Calculations on Si2Cl6* dissociation to 2 SiCl3* on the Si-terminated (112) surface of tetragonal MoSi2 with 4.8 I adatoms per nm² (slab cell with a surface area of 1.24 nm²) with RPBE//rev-vdW-DF2 (remark: the barrier may be too high, as the path starts above the reactants' lowest state; the surface itself rearranges; the layer rearranges into a higher form than its reference, and a lower one may exist; the reactant is unbound in this method, so this means little) yield a forward activation barrier from the adsorbed reactant of 5.30 eV.
Calculations on cyclo[CH2CH2CH2CH2CH]* → cyclo[CH2CH2CH2CHCH]* + H* on Pt(111) with rev-vdW-DF2 yield a r(C···H) of the scissile bond in the transition structure of 1.50 angstrom, an imaginary frequency of the transition state (magnitude, rigid slab) of 725 cm-1, a net adsorbate charge at the transition state from Bader analysis of 0.25 e and a ZPE correction to the forward barrier of -0.12 eV.
With r2SCAN+rVV10//rev-vdW-DF2, we obtain for the reaction Rh(EtCp)(cod)* + H* → Rh(cod)* + EtCpH* on Rh(100) (EtCpH: 1-ethylcyclopentadiene, cod: 1,5-cyclooctadiene) (remark: this method puts whole depositions too far uphill; an adsorbed state has a lower form, perhaps behind a barrier) a reaction energy with each species adsorbed separately of -1.89 eV.
With r²SCAN, we obtain for an In atom (bonded to 5 O; 2.33 Å from the defect) at an O vacancy with one H 3.3 Å away (charge -1; as H on metal; the missing O was bonded to 3 In; the metals nearest to the vacant site are In at 1.4 Å, In at 1.9 Å, In at 2.3 Å, In at 3.1 Å and In at 3.8 Å) in amorphous In2O3 (remark: such values missed their lab check, which had only other elements; a learned potential made the glass; metals trap two of the electrons, and in HSE06 such forms are almost never as stable as charge +1) a quadrupole coupling constant C_Q of ¹¹⁵In of -229 MHz and a η (EFG) of 0.80.
With harmonic transition-state theory on rev-vdW-DF2, we obtain for W(CH3)6* → W(CH3)5* + CH3* on silicon-terminated tetragonal WSi2(112) with 14.5 preadsorbed Si atoms/nm² (slab cell with a surface area of 1.24 nm²) (remark: this method missed its lab check on clean surfaces' barriers; an adsorbed state may be short-lived; the search may have missed a lower arrangement of the layer; may be too fast, as any rise to the separated fragments isn't counted) a log10 k_fwd (s⁻¹) at 200 °C of 6.5, a log10 k_fwd (s⁻¹) at 300 °C of 7.8 and a log10 k_fwd (s⁻¹) at 400 °C of 8.8.
With RPBE//r2SCAN+rVV10, we obtain for the etch step CHF3(g) → CHF (on 1 N) + 2 F (each on 1 Si), with the surface's Si-N parted, and Si-N and Si-N formed (CHF3 breaking its C-F bond) on bare β-Si3N4(0001) slab (A_cell = 1.50 nm²) (remark: not checked against measurements; the surface is metastable, as it has a lower form) a product energy minus the sum of the isolated reactant energies of -4.60 eV.
With HISS, we obtain for an N vacancy near the interface of Si4O5N2 on Si(001) (1.7 Å into the amorphous Si4O5N2 from interface 1, at a site bonded to 3 Si, Fermi level at the VBM of Si, against N2 molecules) (remark: one site in one model; the carrier is trapped on other atoms nearby; its rebonding leaves an atom further out short of a bond; not checked against measurements) a ΔEf, charge state 0 of 4.66 eV.
With rev-vdW-DF2, we obtain for an ordered monolayer of the alcohol C10H5F17O (R-OH → RO* + H*, R = 1H,1H,2H,2H-perfluorodecyl, H* on a surface anion) on uncoated wurtzite-phase ZnO (10-10) (2.98 molecules/nm², 1 per cell) (remark: this kind of calculation missed its lab check; such changes were mostly too negative; protons moved, so the layer isn't quite the equation's product) a ΔWF upon coating (vacuum-level offset, band bending not included) of 0.11 eV.
With harmonic transition-state theory on r2SCAN+rVV10//rev-vdW-DF2, we obtain for the reaction dmap* → CH3N(CH3)CH2C(CH3)O* + H* on Al/Ni-terminated NiAl(110) precovered with 2.4 dmap per nm² (1.64 nm² cell, dmap: 1-dimethylamino-2-propoxide) (remark: the same calculation in rev-vdW-DF2 missed its lab check on clean surfaces' barriers; the layer rearranges into a higher form than its reference, and a lower one may exist; the layer has a lower arrangement that the search missed) a log10 k_fwd (s⁻¹) at 200 °C of 1.4, a log10 k_fwd (s⁻¹) at 300 °C of 3.2 and a log10 k_fwd (s⁻¹) at 400 °C of 4.5.
With r²SCAN, we obtain for Rh_i in amorphous Si2N2O (averaged over the lowest-energy site in each cell) (remark: not checked against measurements; a learned potential made the glass; the guest binds to a flaw of the glass in some cells; inside a band) an E(+2/+3) - E_VBM of -1.18 eV.
Calculations on the aqueous cleavage of the Ta-O bond of TaO(OH)2-OTaO(OH)2 (a cluster model of Ta2O5) by OH⁻ (no further explicit waters, etchant at 1 mol/L, hydrolysis) with ωB97M-V/SMD//B3LYP-D4 (remark: this method missed its lab check; rough, as its top isn't a saddle; the metal has fewer neighbors than in many solids, so may react far more easily than its film; the metal may hold too few waters; with so few waters the barrier may be far off; ωB97M-V's barriers on metals are below measured ones; forms with a further bridge, which can be much lower, were left out) yield a Gibbs free energy barrier at 25 °C (largest rise from the reactants or any preceding minimum) of 68.5 kJ mol⁻¹ and a log10 of the pseudo-first-order Eyring rate constant per bond in s⁻¹ at 25 °C and 1 mol/L etchant of 0.8.
With r²SCAN, we obtain for a Zn atom (bonded to 5 O; 3.62 Å from the defect) at an O vacancy holding one H (charge -1; as H on metal; the missing O was bonded to 2 Ga and 1 Zn; nearest metals Ga at 1.4 Å, Zn at 1.8 Å, Ga at 2.2 Å, Ga at 3.1 Å and Ga at 3.2 Å) in gallium zinc oxide (amorphous, 2 Ga per 1 Zn) (remark: such values missed their lab check; a learned potential made the glass; metals trap two of the electrons; the sign means little, as η is near 1) a QCC C_Q for Zn-67 of -17.7 MHz and a η (EFG) of 0.90.
With HSE06 on r2SCAN geometries, we obtain for an O atom (bonded to 1 In and 2 Ga; 2.96 Å from the defect) at an O vacancy holding one H (charge +1; as H on metal; the missing O was bonded to 2 Ga and 1 Zn; nearest metals Ga at 1.9 Å, Ga at 1.9 Å, Zn at 2.3 Å, Zn at 3.6 Å and Zn at 3.7 Å) in amorphous multicomponent oxide with In, Ga and Zn cations in a mole ratio of 1:4:1 (remark: such values missed their lab check; a learned potential made the glass) a ¹⁷O quadrupole coupling constant (C_Q) of 5.57 MHz.
Calculations on a Sb monomer on the bare WC(0001) surface with W termination with RPBE (remark: not checked against measurements) yield a ΔE_ads from the free atom (negative = exothermic) of -3.848 eV.
With r2SCAN+rVV10, we obtain for one Kr atom in amorphous GeSe2 (at one cell's lowest site, centred 3.33 Å from the nearest atom of the undisturbed glass, closest contact Kr to Se 3.52 Å, at rest) (remark: a learned potential made the glass) a highest harmonic normal-mode frequency of the gas species with the glass network fixed of 70 cm-1, a harmonic vibrational frequency of the guest's 2nd highest mode with the glass atoms frozen of 60 cm-1 and a 3rd highest harmonic frequency of the guest (host atoms fixed) of 50 cm-1.
With r²SCAN, we obtain for cubic copper(I) iodide (F-43m, cubic) (tensile axis ∥ [100], all other σij = 0) a transverse strain perpendicular to the loading direction and to [010] at 1% tensile strain of -0.4 %, a transverse strain perpendicular to the loading direction and to [010] at 2.5% tensile strain of -1.0 %, a transverse strain perpendicular to the loading direction and to [010] at 5% tensile strain of -1.9 %, a transverse strain perpendicular to the loading direction and to [010] at 7.5% tensile strain of -2.8 %, a transverse strain perpendicular to the loading direction and to [010] at 10% tensile strain of -3.6 % and a transverse strain perpendicular to the loading direction and to [010] at 12.5% tensile strain of -4.4 %.
Calculations on a bilayer of MoSiGeN4 (N-Si-N-Mo-N-Ge-N from the bottom) sliding from AbBcBbA BcCaCcB to AbBcBbA CaAbAaC stacking (bottom-up stacking notation, uppercase anions) with r2SCAN+rVV10 (remark: not checked against measurements) yield a sliding barrier (out of AbBcBbA BcCaCcB stacking) of 12.49 meV per unit cell and a peak interlayer shear stress (out of AbBcBbA CaAbAaC stacking) of 654 MPa.
With HSE, we obtain for Si self-diffusion along the Σ5 (001) twist grain boundary in diamond-cubic Si (net charge 0 e) (remark: not checked against measurements) a silicon vacancy migration barrier in the [310] direction of 2.02 eV, a silicon vacancy migration barrier in the [-130] direction of 2.02 eV, a self-interstitial migration barrier along [310] (Si) of 1.04 eV and a self-interstitial migration barrier along [-130] (Si) of 1.26 eV.
With LAK with a full core hole on r2SCAN geometries, we obtain for an O atom (neighbours Ga at 1.86 Å (which has 4 O), Ga at 1.93 Å (4 O), Ga at 1.94 Å (4 O); 2.1 Å from the defect) at an O vacancy (charge +2; the missing O was bonded to 3 Ga; nearest metals Ga at 2.0 Å, Ga at 2.2 Å, Ga at 2.3 Å, Ga at 3.2 Å and Ga at 3.9 Å) in indium gallium oxide (amorphous, 1 In per 5 Ga) (remark: such values missed their lab check; a learned potential made the glass) a defect-induced shift of the same atom's O K-edge onset of -0.12 eV and an O K-edge XANES centroid shift (same atom, with defect minus without) of -0.35 eV.
Calculations on the band of the Al-O stretch of OH bonded to Al and In (one mode per cell) at the reacting site before the step O-H* + O-AlCl2* → (O)2AlCl* + HCl (earlier: AlCl3 monomer binds at O-H and loses Cl as HCl) on amorphous InGaZnO4 with 6.9 OH per nm² (1.2 nm² cell) with GGA-PBEsol (remark: not checked against measurements; one small patch, and a learned potential made the glass; other bonds also changed, which the equation doesn't show; rough, from few k-points) yield an in-plane infrared intensity Ix + Iy per cell of 130 km/mol.
Calculations on the reaction O-H* + WF6 → O-WF5* + HF (first ligand exchange) on dried amorphous SiO2, with strained, exposed Si and 1.4 free OH per nm² (A_cell = 1.45 nm²) with rev-vdW-DF2//r2SCAN+rVV10 (remark: r2SCAN+rVV10 missed its lab check on barriers; one patch of a glass that a learned potential made) yield an E(TS) − E(separated reactants) of 0.41 eV and an E(TS) − E(adsorbed products) of 1.04 eV.
With ωB97X-D3(BJ), we obtain for gaseous Sc(OEt)3⁺ (doublet, cation of: triethoxoscandium) a min. Sc-O distance (centre to ligand) of 1.815 angstrom, a center-to-ligand d_max(Sc–O) of 2.163 angstrom, a smallest O–Sc–O bond angle of 108 ° and a largest ∠O–Sc–O of 120 °.
With RPBE on r2SCAN geometries, we obtain for K at an Ta site in a-TaC (averaged over sites) (remark: not checked against measurements; a learned potential made the glass) a formation energy of the substitutional atom, bulk K and Ta references of 4.63 eV.
Calculations on an O-vacancy–2H complex near the interface of an orthorhombic HfO2(100) layer on amorphous SiO2 (in orthorhombic HfO2, 0.7 Å from interface 1) with HSE (remark: one site in one model; shallow levels aren't counted; the passivant doesn't stay bonded at the defect; a charge that is stable in HSE06 wasn't tried in r2SCAN; its depth differs with its charge) yield a stable charge state with the Fermi level at the VBM of orthorhombic HfO2 of 4 e and a preferred charge state with EF at the bottom of the conduction band of orthorhombic HfO2 of -1 e.
Calculations on an H interstitial near the interface of pseudomorphic In0.5Ga0.5As with InP(001) (depth 1.1 Å in InP from interface 1, P-bonded (1) at charge +1, In-bonded (2) at charge -1) with r²SCAN (remark: one site in one model; its depth differs with its charge; the same calculation in HSE06 missed its lab check) yield a U_eff = E(q+1) + E(q−1) − 2E(q) at q = 0 of -0.56 eV.
Calculations on the aqueous conversion of [Ru(SO4)2(OH)(H2O)3]²⁻ (octahedral, doublet, ligand bound by 2 sulfuryl O) to [Ru(SO4)2(OH)(H2O)2]²⁻ (octahedral, doublet, ligand bound by 3 sulfuryl O) (balanced by liquid water; ligand, in any protonation state: sulfate) with LC-ωPBE-D3(BJ)/SMD//B3LYP-D4 with no outer waters (remark: not checked against measurements) yield a ΔG°(25 °C) of 9.0 kJ mol⁻¹.
Calculations on Au_Zr in m-zirconia (overall spin moment 1 μB when the defect charge is -2, 0 μB when it is -3, metastable arrangement when it is -2) with DD-r2SCAN (remark: it has rearranged away from the named sites; other motions may carry the capture; one vibration describes it poorly; such barriers missed their lab check, and real ones can be far lower) yield a Marcus-theory energy barrier to electron capture, initial charge -2 of 0.13 eV.
Calculations on the band of the in-plane vibration of H bonded to three Mo (the highest in wavenumber of 3 such; one mode per cell) at the reacting site before the step SiH2* → SiH* + H* (earlier: SiH4 dissociates at its bond to H, then the fragment gives H to the face) on Mo(110) (clean) (1.1 nm² per periodic cell) with GGA-PBEsol (remark: such values missed their lab check in r2SCAN+rVV10) yield a ν̃_harm of 930 cm-1.
With rev-vdW-DF2 on r2SCAN+rVV10 geometries, we obtain for the reaction Si-CH3 + CH3OH → Si-OCH3 + CH4 of one molecule with one Si-CH3 bond in porous low-k organosilicate glass (SiCOH) with two methyl groups per three Si atoms (simulated as Si27C18O45H54) (single site chosen for a low-energy product: bond length 1.85 Å, Si under attack with 3 O and 1 C neighbors, departing C with 3 H and 1 Si neighbors and angles to the bond of 111°, 111° and 112°) (remark: barely checked against measurements; the glass is a bond-switching model; probably about 0.2 eV too low, to judge by coupled cluster on molecules) a saddle-point energy (isolated molecule + pristine glass taken as zero) of 1.84 eV and an energy barrier relative to the most stable pre-reaction complex at the bond of 2.24 eV.
With r²SCAN, we obtain for the W_Hf-Si_Hf associate in baddeleyite-type hafnium oxide (overall spin moment 1 μB when the defect charge is -1, 2 μB when it is -2, metastable arrangement when it is -1) (remark: may be a broken-symmetry spin state; the host also self-traps holes; such values missed their lab check) a free-to-bound emission linewidth at 0 K (hole capture in charge state -2) of 0.48 eV.
With HSE, we obtain for missing As atom near the interface of an Al2O3 film on In0.5Ga0.5As(110) (In0.5Ga0.5As side of interface 2 (lower (110) face, against Al2O3), 9.1 Å deep, coordinated by 2 Ga + 2 In) (remark: one site in one model) a net spin moment, q = 0 of 1 μ_B, a shortest In–In internuclear distance across the vacancy with defect charge q = 0 of 3.04 angstrom and a peak single-atom spin from Hirshfeld population analysis, on Ga, in the 0 charge state of 0.34 μ_B.
With harmonic transition-state theory on RPBE//rev-vdW-DF2, we obtain for SiH3Cl* dissociation into SiH2Cl* and H* on Si-terminated TaSi2(10-12) with 7.9 preadsorbed Br atoms per nm² (slab cell with a surface area of 1.53 nm²) (remark: the layer has a lower arrangement that the search missed; the surface itself rearranges; may include a further rebuilding of the surface) a decadic logarithm of the reactive sticking coefficient at 300 °C in the absence of blocking by the layer of -21.6.